First-principles data

Crystal & Symmetry & Case & Method & Remark & Mean density of states in a window of roughly ±0.2 eV centred on EF [states/eV per atom] \\
\hline
intermetallic VIr₅ & Cmmm & (100) surface plane, 3.8 Å thick film & PBEsol & - & 1.574 \\
intermetallic Sc₅SnBi₄ & I4/m & (001) surface plane, 8.9 Å thick film & HISS & - & 0.309 \\
Ba2PdSn6 & P-3m1 & - & HSE12s & - & 0.327 \\
intermetallic LaZr₂Ir₂ & I4/mmm & (100) surface plane, 4.5 Å thick film & optB88-vdW & - & 1.013 \\
intermetallic SrCaAg & I4mm & (100) surface plane, 9.5 Å thick film & optPBE-vdW & - & 0.805 \\
barium cobalt silicide BaCoSi₂ & Pmmn & (100) surface plane, 9.7 Å thick film & PBEsol & - & 0.813 \\
barium silver bismuth arsenide BaAg₂BiAs & P4/nmm & (100) surface plane, 7.0 Å thick film & HSEsol & doubtful & 0.387 \\
intermetallic TaAu₅ & Amm2 & (010) surface plane, 7.0 Å thick film & LDA & doubtful & 0.410 \\